Simulation summary

We ran DFT (PBEsol) on GeTiO3 (space group R-3) and found that its formation energy from the elements is -2.37 eV atom⁻¹.

When YAlB₂N₄ (space group R3m) is calculated with vdW-DF-C09 (remark: doubtful: it includes the strain energy of another functional's geometry), the formation energy from the elements is -0.98 eV atom⁻¹.

We ran DFT (PBEsol) on GeTa₃C₃Sn (space group R3m) and found that its formation energy from the elements is 0.41 eV atom⁻¹.

We ran DFT-LDA on LiPSe₂ (space group Cm) and found that its formation energy from the elements is -0.53 eV atom⁻¹.

We ran MACE-MPA-0 (machine-learned potential) on GeSi11 (space group Pmm2) and found that its formation energy from the elements is 0.00 eV atom⁻¹.

We ran DFT (PBE) on ordered ZnSe₀.₇₅Te₀.₂₅ (space group P3m1) (remark: doubtful: it includes the strain energy of another functional's geometry) and found that its formation energy from the elements is -0.60 eV atom⁻¹.

We ran MACE-MPA-0 (machine-learned potential) on Co₂MoVP₄ (space group P-6m2) and found that its formation energy from the elements is -0.63 eV atom⁻¹.

When Ba₂In₂MnO₆ (space group I4/mmm) is calculated with DFT (PBEsol), the formation energy from the elements is -1.91 eV atom⁻¹.

We ran DFT (PBE) on Zr2CN (space group C2/m) and found that its formation energy from the elements is -1.38 eV atom⁻¹.

When TiRuO3 (space group R-3) is calculated with DFT (PBE), the formation energy from the elements is -1.84 eV atom⁻¹.

When Co₂CuAs (space group Pnma) is calculated with DFT (PBE), the formation energy from the elements is 0.10 eV atom⁻¹.

When ordered Hf₀.₇₅Zr₀.₂₅S₁.₅Se₀.₅ (space group Cm) is calculated with vdW-DF-C09 (remark: doubtful: it includes the strain energy of another functional's geometry), the formation energy from the elements is -1.78 eV atom⁻¹.

We ran DFT (PBE) on ordered Nb₀.₅Ta₀.₅C (space group P4/mmm) and found that its formation energy from the elements is -0.65 eV atom⁻¹.

When Bi₂RuFeO₆ (space group R3) is calculated with AM05, the formation energy from the elements is -1.05 eV atom⁻¹.

We ran DFT (r2SCAN) on IrVO₄ (space group P-42₁m) (remark: doubtful: it includes the strain energy of another functional's geometry) and found that its formation energy from the elements is -1.80 eV atom⁻¹.

When Sn₂CGe (space group R3m) is calculated with PW91 (remark: doubtful: it includes the strain energy of another functional's geometry), the formation energy from the elements is 0.64 eV atom⁻¹.

We ran DFT (PBE) on CoNiB (space group Ima2) and found that its formation energy from the elements is -0.23 eV atom⁻¹.

We ran DFT (PBEsol) on ordered AlP₀.₅As₀.₅ (space group R3m) and found that its formation energy from the elements is -0.50 eV atom⁻¹.

We ran DFT (PBE) on TiGaP (space group P-62m) (remark: doubtful: it includes the strain energy of another functional's geometry) and found that its formation energy from the elements is -0.45 eV atom⁻¹.

We ran DFT (PBE) on MnFeNi6 (space group Fm-3m) and found that its formation energy from the elements is -0.11 eV atom⁻¹.

We ran DFT (PBE) on Bi₃Fe₃S₈ (space group R-3m) and found that its formation energy from the elements is -0.19 eV atom⁻¹.

When ordered W₀.₅Mo₀.₅Si₂ (space group Cmme) is calculated with PET-OMAD-S (machine-learned potential), the formation energy from the elements is -0.52 eV atom⁻¹.

When TiSiP₂I₂ (space group Pm) is calculated with r2SCAN+D3(BJ), the formation energy from the elements is -0.44 eV atom⁻¹.

When CsNbO₃ (cesium niobate) (space group R3m) is calculated with MACE-MPA-0 (machine-learned potential), the formation energy from the elements is -2.41 eV atom⁻¹.

We ran DFT (r2SCAN) on TiTaNb₂Co₄ (space group Amm2) (remark: doubtful: it includes the strain energy of another functional's geometry) and found that its formation energy from the elements is -0.07 eV atom⁻¹.

We ran LAK on Nb2CSn MAX phase (space group P63/mmc) (remark: doubtful: it includes the strain energy of another functional's geometry) and found that its formation energy from the elements is -0.42 eV atom⁻¹.

When Ge5HfN8 (space group R-3m) is calculated with DFT (PBEsol) (remark: doubtful), the formation energy from the elements is -0.27 eV atom⁻¹.

When Hf₃NbO₈ (space group P2/m) is calculated with DFT (r2SCAN), the formation energy from the elements is -3.47 eV atom⁻¹.

We ran DFT (PBEsol) on Al3As2P (space group P3m1) and found that its formation energy from the elements is -0.47 eV atom⁻¹.

We ran DFT (PBE) on CaHfMoO6 (space group P312) (remark: doubtful: it includes the strain energy of another functional's geometry) and found that its formation energy from the elements is -2.75 eV atom⁻¹.

We ran DFT (r2SCAN) on Fe₃Pt₂Pd₃ (space group P-4m2) (remark: doubtful: it includes the strain energy of another functional's geometry) and found that its formation energy from the elements is -0.20 eV atom⁻¹.

We ran PBE+D3 on ordered In₀.₅Al₁.₅O₃ (space group R3) (remark: doubtful: it includes the strain energy of another functional's geometry) and found that its formation energy from the elements is -2.67 eV atom⁻¹.